First-principles data

According to SCAN, the (001) surface of AgReO4 (I41/a) (8.5 Å film) has an electron affinity χ of 5.23 eV.